Calculated properties

Crystal & Symmetry & Theory & Remark & Mixing enthalpy with respect to C2/m Ba$_{3}$CoC$_{4}$ and C2/m Ba$_{3}$FeC$_{4}$ [meV atom⁻¹] \\
\hline
Ba$_{6}$FeCoC$_{8}$ & #2 & HSE12 & doubtful: it includes the strain energy of another functional's geometry & -35.00 \\